Computed values

K2MoO4 [Fd-3m]
functional: r2SCAN
high-frequency dielectric constant ε∞ (r2SCAN): 2.69

Li4H(NH2)3 [P1]
functional: r2SCAN
high-frequency dielectric constant ε∞ (r2SCAN): 2.61

Sr3Lu8O15 [Cm]
functional: r2SCAN
high-frequency dielectric constant ε∞ (r2SCAN): 4.00

CsB3O5 [Cc]
functional: r2SCAN
high-frequency dielectric constant ε∞ (r2SCAN): 2.45